{"formula": "Co6TiSi4", "sg": "P-6m2", "xc": "PET-OMat-S (machine-learned potential)", "formation energy [eV/atom]": -0.57}
{"formula": "Mo6Pt7", "sg": "R-3m", "xc": "AM05", "remark": "doubtful: it includes the strain energy of another functional's geometry", "formation energy [eV/atom]": 0.00}
{"formula": "RbLi2LaCl6", "sg": "R-3", "xc": "WC", "remark": "doubtful: it includes the strain energy of another functional's geometry", "formation energy [eV/atom]": -2.12}
{"formula": "Mg3CoAu2", "sg": "P4/mmm", "xc": "DFT-LDA", "formation energy [eV/atom]": -0.34}